Calculated properties

- InCoAu2Sn2 (Immm): DFT-PBEsol E_f -0.01 eV per atom
- TiC (P-6m2): PET-OMat-S (machine-learned potential) E_f -0.18 eV per atom [expt.: TiC (Fm-3m): formation enthalpy -184.1 kJ/mol (298.15 K, oxygen bomb calorimetry)]
- ordered InGa0.5Al0.5Se3 (P-6m2): DFT-PBEsol E_f -0.46 eV per atom
- CoIr2Si6 (Immm): PET-OMat-S (machine-learned potential) E_f -0.47 eV per atom
- VTaSe4 (P-6m2), spins ferromagnetic: DFT (r2SCAN) (remark: doubtful: it includes the strain energy of another functional's geometry) E_f -0.87 eV per atom
- PtPd2IrSi4 (Pm): DFT (LDA) (remark: doubtful: it includes the strain energy of another functional's geometry) E_f -0.71 eV per atom
- HgTe2I (Pmma): PET-MAD-S 1.6 (machine-learned potential) E_f -0.14 eV per atom
- Ti3Ta3Al2C4 (P-3m1): PET-OMat-S (machine-learned potential) E_f -0.74 eV per atom
- ordered CuS0.5Se0.5 (R-3m): PET-OMat-S (machine-learned potential) E_f -0.07 eV per atom
- TiWAl2 (Pmmm): PET-OMat-S (machine-learned potential) E_f -0.21 eV per atom
- TiIrSe4 (P2/m): DFT (LDA) (remark: doubtful: it includes the strain energy of another functional's geometry) E_f -0.62 eV per atom
- Zn2HgSeTe2 (I-4m2): revPBE+D3(BJ) E_f -0.37 eV per atom